DFT results

compound, space group, system, method, remark, surface energy γ [J/m²]
Hg2CdS3, Cc, (33-1) surface, r2SCAN meta-GGA, -, 0.32
Hg3CdTe4, P-43m, (100)-oriented surface, r2SCAN+rVV10, -, 0.23
Dy2Sn2O7, Fd-3m, (211) surface, r2SCAN meta-GGA, may be polar, 2.02
BiNbO4 (bismuth niobate), P-1, (10-1)-oriented surface, r2SCAN meta-GGA, -, 0.68
Bi4Te5S, Cm, (40-1) surface, r2SCAN+D4, -, 0.30
Hf2Ge, I4/mcm, (211)-oriented surface, r2SCAN meta-GGA, -, 2.07
RhSbAs, P2_1/c, (010)-oriented surface, r2SCAN+rVV10, -, 1.38
YWN2, Pnma, (112)-oriented surface, r2SCAN meta-GGA, -, 1.84
Ti2MnBe, Fm-3m, "(111)-oriented surface, ISPIN = 1", r2SCAN meta-GGA, -, 2.53
Al2TeS2, I4_1md, (101)-oriented surface, r2SCAN meta-GGA, may be polar, 0.74
YMg4Pd, Pmma, (211)-oriented surface, r2SCAN meta-GGA, -, 0.95
YbPd, Pm-3m, (211)-oriented surface, r2SCAN meta-GGA, -, 1.07
double perovskite barium nickel tungstate, -, (111)-oriented surface, r2SCAN+U, -, 1.07
Bi3GeS6, Cmc21, (021) surface, r2SCAN+rVV10, -, 0.30
Zn2Ge3O8, P4_332, (100)-oriented surface, r2SCAN meta-GGA, may be polar, 1.76
HgWO4, C2/c, (110) surface, r2SCAN meta-GGA, -, 0.45